NiS$_2$ (100) surface (space group Pnnm), 18.1 Å film
functional: SOGGA
calculated bandgap: 0.0 eV
measured: bulk NiS2 (vaesite, Pa-3): band gap 0.3 eV (300 K, approximate value)

eta-Sn$_4$Au (010) surface (space group Ccce), 11.7 Å film
functional: r2SCAN+D3(BJ)+SOC
calculated bandgap: 0.0 eV

BiIn$_3$Se (100) surface (space group P2$_1$/m), 13.0 Å film
functional: PBEsol+D3(BJ)
calculated bandgap: 0.0 eV

InGaGe2Te6 (space group P312)
functional: HSE06+D3(BJ)
calculated bandgap: 0.5 eV

Y$_3$GeTe$_2$ (space group Immm)
functional: SOGGA
calculated bandgap: 0.0 eV

OsRbCsO$_4$ (100) surface (space group I-4), 6.6 Å film
functional: HSEsol+SOC
calculated bandgap: 2.5 eV

Zn$_2$AuY$_3$ (11-20) surface (space group P-3m1), 5.0 Å film
functional: PBEsol
calculated bandgap: 0.0 eV

TiSbSe$_4$ (space group C2/m)
functional: HSE06+D3(BJ)
calculated bandgap: 0.0 eV